DFT results

HSE06@PBE predicts that the (010) face of orthorhombic Al3P2As in Imm2 (11.7 Å thick) has an electron affinity χ of 4.22 eV.
DFT-r2SCAN predicts that a neutral Zn-on-Cd antisite (site 2 of 3) in CdZnSeTe in Cm (24-atom cell, from the pure elements) has an E_form of 0.03 eV.
r²SCAN+SOC gives a (11-20) film of Ta2AsP (about 10 Å thick) a D(E) averaged from about 0.2 eV below to about 0.2 eV above EF of 0.461 states/eV per atom.
DFT-PBEsol predicts that the (11-20) face of rhombohedral CuAgBr2 in R3m (8.1 Å thick) has a calculated lowest direct band-gap energy E_dir of 1.119 eV.